PET-MAD-S 1.6 (machine-learned potential) run on PbCl2F (space group I4/mmm) finished: maximum phonon frequency at Γ (simulation cell) = 395.8 cm-1
PBEsol run on MgZrN2 (space group R-3m) finished: maximum phonon frequency at Γ (simulation cell) = 626.3 cm-1
PET-OMat-S (machine-learned potential) run on MgAgGaS3 (space group Cm) finished: maximum phonon frequency at Γ (simulation cell) = 372.8 cm-1
rVV10 run on Bi2TeSe2 (space group C2/m) finished: maximum phonon frequency at Γ (simulation cell) = 156.9 cm-1, enthalpy of mixing ΔH_mix from the R-3m end members Bi2Te3 and Bi2Se3 = -6.038 meV per atom
HSE06 run on V2O5 (space group P-1), at p = 3 GPa finished: maximum phonon frequency at Γ (simulation cell) = 1109 cm-1
HSE06 run on SrCaRh3Mg (space group R3m) finished: maximum phonon frequency at Γ (simulation cell) = 318.5 cm-1, enthalpy of mixing ΔH_mix from the R-3m end members Ca2Rh3Mg and Sr2Rh3Mg = 9.094 meV per atom
SevenNet-0+D3(BJ) (machine-learned potential) run on TeO2 (space group Pmc2_1) finished: maximum phonon frequency at Γ (simulation cell) = 715.6 cm-1
PET-MAD-S 1.6+D3(BJ) (machine-learned potential) run on In2PBi (space group I-42d) finished: maximum phonon frequency at Γ (simulation cell) = 307.9 cm-1
PET-MAD-S 1.6 (machine-learned potential) run on Fr4BiAsP4 (space group Fmm2) finished: maximum phonon frequency at Γ (simulation cell) = 493.9 cm-1
PBEsol run on ScRhS (space group F-43m) finished: maximum phonon frequency at Γ (simulation cell) = 300.6 cm-1
LDA run on K2IClF2 (space group I4mm) finished: maximum phonon frequency at Γ (simulation cell) = 366.6 cm-1
rVV10 run on SrClI (space group C2/m) finished: maximum phonon frequency at Γ (simulation cell) = 199.7 cm-1
HISS run on Pt8NiAu (space group P4/m) (remark: doubtful) finished: maximum phonon frequency at Γ (simulation cell) = 195.4 cm-1
HSE06 run on Tl2TaSI5 (space group I4mm) finished: maximum phonon frequency at Γ (simulation cell) = 500.8 cm-1
r2SCAN run on CsRbHfCl4Br2 (space group I-4m2) finished: maximum phonon frequency at Γ (simulation cell) = 310.7 cm-1
PBEsol run on RbAuF4 (space group Immm) finished: maximum phonon frequency at Γ (simulation cell) = 585.2 cm-1